Calculated properties

compound  space group  case  method  remark  result
MoSi$_2$  I4/mmm, tetragonal  vacancy-mediated Pd diffusion, substitutional on the Mo site, paired with V_Mo  r2SCAN  this method missed its lab check; may not be converged with the cell's size; an upper bound  diffusion activation energy at constant vacancy concentration 5.97 eV
GaN  P6$_3$mc, hexagonal  Li interstitial at a perfect basal screw dislocation, Burgers vector 1/3⟨11-20⟩, line along ⟨11-20⟩, core structure: shuffle set, in the middle of a six-membered ring, one defect per 12.7 Å of line  HSE06 on r2SCAN geometries  not checked against measurements  equilibrium charge state q at the dislocation core for E$_F$ = E$_{VBM}$ + E$_g$/2 1 e; thermodynamically stable defect charge state in bulk, midgap Fermi level 1 e; (+1/0) transition level above the bulk valence band maximum for the defect at the dislocation core 2.28 eV; (0/-1) transition level above the bulk valence band maximum for the defect at the dislocation core 2.39 eV
electron-impact ionization of gaseous TiCl$_4$(thf) releasing the atomic ion Cl⁺ and leaving neutral TiCl$_3$(thf), with 2 outgoing electrons  -  thf: tetrahydrofuran  B2GP-PLYP-D3(BJ)//ωB97X-D3(BJ)  not checked against measurements  thermodynamic threshold (T = 0 K) 16.14 eV
the aqueous cleavage of the Zr-O bond of Zr(OH)3-OZr(OH)3 (a cluster model of ZrO2) by HO2⁻ (keeping its O-O bond)  -  3 further explicit waters, etchant at 1 mol/L, a path on which the metal first binds the new group  ωB97M-V/SMD//B3LYP-D4  this method missed its lab check; the metal has fewer neighbors than in many solids, so may react far more easily than its film; the metal may hold too few waters; ωB97M-V's barriers on metals are below measured ones; forms with a further bridge, which can be much lower, were left out  gas-phase electronic contribution to the activation free energy at 25 °C 27.4 kJ mol⁻¹; continuum solvation contribution to ΔG‡ at 25 °C 15.6 kJ mol⁻¹; zero-point energy contribution to the Gibbs free energy of activation at 25 °C -0.9 kJ mol⁻¹; ΔH‡_thermal (25 °C, excl. ZPE) -3.4 kJ mol⁻¹
diamond(001) (2×1), H-covered apart from the site  -  reaction C2H2(g) → C2H2* (addition to dangling bonds; one C atom bonds to the bare site) at a bare C atom, next to an H-covered C atom, in-plane cell area 1.01 nm²  transition-state theory on r2SCAN+rVV10  this method missed its lab check on barriers  base-10 logarithm of the per-site rate (s⁻¹, per free site) of barrier crossing from the gas at 1 Torr and 700 °C 3.3; base-10 logarithm of the per-site rate (s⁻¹, per free site) of barrier crossing from the gas at 1 Torr and 900 °C 3.4; base-10 logarithm of the per-site rate (s⁻¹, per free site) of barrier crossing from the gas at 1 Torr and 1100 °C 3.5
layered hexagonal ZnO (layers constrained to be planar) doped with 4.17% Na on the cation sublattice and charge-compensated by 2.08% vacancies on the O sublattice  -  fully relaxed, single Zn$_{46}$Na$_2$O$_{47}$ SQS  PBEsol  not checked against measurements  energy referenced to the wurtzite polymorph 98.2 meV per formula unit
monoclinic ZrO$_2$  -  Mg-on-Zr substitution paired with a C-on-O substitution, charge +1, spin 1/2, on the O site with 3 Zr at a mean 2.09 Å, about C1 symmetry, nucleus: Zr with 6 O at 2.02 to 2.33 Å and 1 C at 2.36 Å, 2.36 Å from the atom with the most spin  PBEsol on HSE06 geometries  this charge is never the stable one; the isotropic part is numerically unsure by about 3 MHz; the isotropic part lacks core polarization  isotropic ⁹¹Zr HFCC -1.47 MHz
formation of AlF* and N(CH$_3$)$_2$* from Al(N(CH$_3$)$_2$)F* on the NiAl(100) surface terminated by aluminum  -  -  RPBE//rev-vdW-DF2  this method puts whole depositions too far uphill  reaction energy with each species adsorbed separately -0.26 eV
reaction in which HF cleaves the B–O bond of the borosilicate glass model fragment B(OH)$_2$-OSi(OH)$_3$ in an aqueous medium  -  microsolvated with 1 extra explicit H₂O, c(etchant) = 1 mol L⁻¹, associative mechanism, an alternative to the lowest path found  ωB97M-V/C-PCM//B3LYP-D4  this method missed its lab check  activation free energy at 25 °C (largest rise from the reactants or any earlier minimum) 79.3 kJ mol⁻¹
NbSi2  P6222  free-standing 0.48 nm diameter [0001] nanowire, 8 atoms per repeat, as Nb3Si5, 300 K, current along the wire  RPBE on rescaled r2SCAN geometries  not checked against measurements; partly reconstructed from the ideal cut; very sensitive to the Fermi level  Sharvin conductance 1.02 G₀; Sharvin conductance per unit cross section G$_{Sh}$/A 0.438 ×10¹⁵ S/m²; per-area ballistic conductance ratio (G/A)/(G/A)_bulk 1.29; conductivity relative to bulk at the same constant relaxation time 0.789
clean (101)-oriented anatase-type TiO$_2$ surface  -  C atom (bonded to N and 2 C; C-N 1.36 Å, C-C 1.40 to 1.41 Å) of intact adsorbed benzotriazole, at a coverage of 0.86/nm²  r2SCAN ΔSCF on r2SCAN+rVV10 geometries  not checked against measurements  core-level C 1s binding-energy shift (relative to C bonded to N and 2 C in gaseous benzotriazole, 1.38, 1.40 and 1.41 Å from its heavy neighbours) -0.15 eV; initial-state part of the C 1s shift (relative to C bonded to N and 2 C in gaseous benzotriazole, 1.38, 1.40 and 1.41 Å from its heavy neighbours) 0.90 eV; final-state (screening) part of the C 1s shift (relative to C bonded to N and 2 C in gaseous benzotriazole, 1.38, 1.40 and 1.41 Å from its heavy neighbours) -1.05 eV
amorphous Ga-Zn oxide (Ga:Zn = 1:5)  -  Zn atom (neighbours O at 1.90, 1.92, 1.96 and 2.38 Å; nearest metal Zn at 2.58 Å; 2.24 Å from the defect) at an O vacancy (charge +2; the missing O was bonded to 4 Zn; nearest metals Zn at 1.6 Å, Zn at 1.9 Å, Zn at 2.2 Å, Zn at 2.5 Å and Zn at 3.1 Å)  r2SCAN  not checked against measurements; a learned potential made the glass; includes a lasting rearrangement of the glass; without the cell's charged background, about 0.2 eV higher per unit of positive charge; with the core hole its sign may differ  initial-state Zn 1s core-level binding energy shift relative to the Zn average in the defect-free film 0.78 eV; Zn 1s binding energy shift in the initial-state approximation, relative to the same atom without the defect 0.75 eV
coherent epitaxial Si$_{0.75}$Ge$_{0.25}$ film on Si(001)  -  Si atom (bonded to 3 Si at 2.34 to 2.43 Å; 2.1 Å from the defect's centre; 7.6 Å into the Si0.75Ge0.25 from the other interface) at a Si vacancy (charge -2; 7.6 Å into the Si0.75Ge0.25 from the interface) in a stack  HSE06 ΔSCF  atoms' shifts narrowly missed their lab check; one small model of the interface; the frozen core made Si's shifts 12% too large in test molecules  Si 2p binding energy shift with respect to the same atom without the defect -0.89 eV
GaP (F-43m) with 6.25% of the Ga atoms replaced by Cd (1.5×10²¹ cm⁻³)  -  neutral dopants arranged periodically, fixed undoped r2SCAN cell, without spin-orbit interaction  LAK on r2SCAN geometries  the same calculation in HSE06 missed its lab check  computed dopant-induced band-gap change ΔE$_g$ between host-derived band edges -0.075 eV
O vacancy near the interface of SiO$_2$ on Si$_{0.5}$Ge$_{0.5}$(001) at the in-plane lattice constant of Si  -  2.0 Å into the amorphous SiO2 from interface 1, total charge 0, reaction: Si-Si + HF → Si-F + H-Si  r2SCAN  one path at one site in one model; an end point may not be fully relaxed; the path dips below its end; the products have a lower arrangement; not checked against measurements  reaction energy, ΔE -0.62 eV
CH3O adsorbed on Mo(321) precovered with 10.8 F per nm²  -  1.11 nm² cell  RPBE//rev-vdW-DF2  the same calculation in rev-vdW-DF2 missed its lab check on clean surfaces  ΔE$_f$ (vs. CH$_4$(g), H$_2$O(g), H$_2$(g)) 1.08 eV; change in adsorbate binding energy from the clean surface (positive = weakened, negative = strengthened) 1.25 eV